Computed values

When Bi_Te (next to 2 V and 1 Zr) in a sheet of ZrV2Te6 (1 in 18) is calculated with DFT (r2SCAN), the unit-cell edge length a is 3.861 Å, the lattice constant b is 19.10 Å, the thickness between the outermost atoms is 3.861 Å, the average bond length at the dopant site (3 nearest neighbors) is 3.063 Å and the areal strain based on area per atom is -0.730 %.